{"compound": "bismuth vanadium selenide (BiVSe4)", "space_group": "P-6m2", "method": "LDA", "remark": "doubtful: the cell isn't fully relaxed", "density of electronic states g(E) within roughly 0.2 eV on either side of the Fermi level [states/eV per atom]": 0.944, "largest single-site spin moment (m_max) [μ_B]": 0.000}
{"compound": "Mo-Al compound Mo3Al", "space_group": "Immm", "system": "sheared by +3% between the [010] and [001] axes", "method": "PBE", "density of electronic states g(E) within roughly 0.2 eV on either side of the Fermi level [states/eV per atom]": 0.772, "Fermi-surface average of vF [10⁵ m/s]": 3.679, "strain energy [meV/atom]": 3.010, "τ [GPa]": 2.046}
{"compound": "Y-Fe-Cu compound YFeCu", "space_group": "Imma", "system": "-1% (001) biaxial strain", "method": "PBE", "density of electronic states g(E) within roughly 0.2 eV on either side of the Fermi level [states/eV per atom]": 1.095, "spin polarisation in the vicinity of the Fermi level [%]": -51.44, "largest single-site spin moment (m_max) [μ_B]": 1.723, "strain energy [meV/atom]": 1.057, "mean in-plane stress σ∥ (positive = tensile) [GPa]": -1.247}
{"compound": "InBi", "space_group": "P4/nmm", "system": "+2.4% uniaxial strain along [001]", "method": "r²SCAN+D3(BJ)", "density of electronic states g(E) within roughly 0.2 eV on either side of the Fermi level [states/eV per atom]": 0.241, "Fermi-surface average of vF [10⁵ m/s]": 6.830}
{"compound": "Fe-Pt-Li-Ni compound FePtLiNi", "space_group": "Pmmm", "method": "r²SCAN", "density of electronic states g(E) within roughly 0.2 eV on either side of the Fermi level [states/eV per atom]": 0.556, "Fermi-surface average of vF [10⁵ m/s]": 4.458, "spin polarisation in the vicinity of the Fermi level [%]": -53.73, "largest single-site spin moment (m_max) [μ_B]": 3.268}
{"compound": "niobium vanadium molybdenum oxide (NbV2MoO6)", "space_group": "R3", "method": "PW91", "remark": "doubtful", "density of electronic states g(E) within roughly 0.2 eV on either side of the Fermi level [states/eV per atom]": 0.484, "spin polarisation in the vicinity of the Fermi level [%]": -10.19, "largest single-site spin moment (m_max) [μ_B]": 1.495}
{"compound": "ZrTaSi2", "space_group": "Pmm2", "method": "PBE", "density of electronic states g(E) within roughly 0.2 eV on either side of the Fermi level [states/eV per atom]": 0.533, "Fermi-surface average of vF [10⁵ m/s]": 5.701}
{"compound": "GeScGaTe4", "space_group": "R3m", "method": "LDA", "density of electronic states g(E) within roughly 0.2 eV on either side of the Fermi level [states/eV per atom]": 0.398}
{"compound": "perovskite-type Mn4C", "system": "-2% (111) biaxial strain", "method": "PBE", "remark": "doubtful", "density of electronic states g(E) within roughly 0.2 eV on either side of the Fermi level [states/eV per atom]": 0.781, "spin polarisation in the vicinity of the Fermi level [%]": 44.47, "largest single-site spin moment (m_max) [μ_B]": 3.197, "strain energy [meV/atom]": 11.22, "mean in-plane stress σ∥ (positive = tensile) [GPa]": -8.754}
{"compound": "tin chromium tungsten telluride (Sn2CrWTe6)", "system": "sheet, at the lattice parameters of Ge2CrWTe6", "method": "PBEsol", "density of electronic states g(E) within roughly 0.2 eV on either side of the Fermi level [states/eV per atom]": 0.677, "spin polarisation in the vicinity of the Fermi level [%]": -8.51, "largest single-site spin moment (m_max) [μ_B]": 2.879}
{"compound": "W4MoN5", "space_group": "P-6m2", "system": "+2% biaxial strain in the (0001) plane", "method": "PBEsol", "density of electronic states g(E) within roughly 0.2 eV on either side of the Fermi level [states/eV per atom]": 0.556, "strain energy [meV/atom]": 16.23, "mean in-plane stress σ∥ (positive = tensile) [GPa]": 13.18}
{"compound": "Pt-Ni compound PtNi2", "space_group": "P21/m", "system": "nonmagnetic calculation", "method": "WC", "density of electronic states g(E) within roughly 0.2 eV on either side of the Fermi level [states/eV per atom]": 2.559}
{"compound": "CoNiGeSi", "space_group": "Pmc21", "system": "-4.5% strain along the [100] axis, no transverse cell relaxation", "method": "LDA", "density of electronic states g(E) within roughly 0.2 eV on either side of the Fermi level [states/eV per atom]": 0.336, "strain energy [meV/atom]": 17.02, "uniaxial normal stress (compression negative) [GPa]": -10.33}
{"compound": "SnSi5C2", "space_group": "Cm", "system": "+3% biaxial strain in the (001) plane", "method": "RPBE", "density of electronic states g(E) within roughly 0.2 eV on either side of the Fermi level [states/eV per atom]": 0.072, "strain energy [meV/atom]": 19.34, "mean in-plane stress σ∥ (positive = tensile) [GPa]": 5.925}
{"compound": "Ta", "space_group": "Im-3m", "method": "LDA", "density of electronic states g(E) within roughly 0.2 eV on either side of the Fermi level [states/eV per atom]": 1.290, "Fermi-surface average of vF [10⁵ m/s]": 6.326}
{"compound": "Hf-Zr-Ga compound HfZrGa", "space_group": "Ima2", "system": "at the lattice parameters of HfZrAl", "method": "PBE", "density of electronic states g(E) within roughly 0.2 eV on either side of the Fermi level [states/eV per atom]": 0.943}
{"compound": "tungsten titanium carbide (WTiC2)", "space_group": "P-6m2", "method": "PBEsol", "density of electronic states g(E) within roughly 0.2 eV on either side of the Fermi level [states/eV per atom]": 0.364, "Fermi-surface average of vF [10⁵ m/s]": 6.143}
{"compound": "MoSiC2", "space_group": "P63mc", "system": "biaxially strained by +2% in the (0001) plane, cell otherwise fixed", "method": "LDA", "remark": "doubtful", "density of electronic states g(E) within roughly 0.2 eV on either side of the Fermi level [states/eV per atom]": 0.349}
{"compound": "niobium vanadium nitride (Nb4VN5)", "space_group": "I4/mmm", "system": "biaxially strained by +3% in the (100) plane, cell otherwise fixed", "method": "PBEsol", "density of electronic states g(E) within roughly 0.2 eV on either side of the Fermi level [states/eV per atom]": 0.563, "spin polarisation in the vicinity of the Fermi level [%]": 18.85, "largest single-site spin moment (m_max) [μ_B]": 1.057, "strain energy [meV/atom]": 37.33, "mean in-plane stress σ∥ (positive = tensile) [GPa]": 18.16}
{"compound": "MoZrN2", "space_group": "P63/mmc", "method": "LAK", "density of electronic states g(E) within roughly 0.2 eV on either side of the Fermi level [states/eV per atom]": 0.226}
{"compound": "ZnGePSb", "space_group": "Pmm2", "system": "at the lattice parameters of ZnSiPSb", "method": "revPBE", "remark": "doubtful", "density of electronic states g(E) within roughly 0.2 eV on either side of the Fermi level [states/eV per atom]": 0.167}
{"compound": "titanium nitride (TiN)", "method": "PW91", "density of electronic states g(E) within roughly 0.2 eV on either side of the Fermi level [states/eV per atom]": 0.409, "Fermi-surface average of vF [10⁵ m/s]": 7.215}
{"compound": "TaW4CN4", "space_group": "P-6m2", "system": "+3% biaxial strain in the (0001) plane", "method": "PBE", "remark": "doubtful: the k-mesh, or the interpolation on it, may be too coarse", "density of electronic states g(E) within roughly 0.2 eV on either side of the Fermi level [states/eV per atom]": 0.419}
{"compound": "lithium zirconium molybdenum oxide (Li2ZrMoO4)", "space_group": "P-6m2", "method": "r²SCAN+rVV10", "density of electronic states g(E) within roughly 0.2 eV on either side of the Fermi level [states/eV per atom]": 0.614}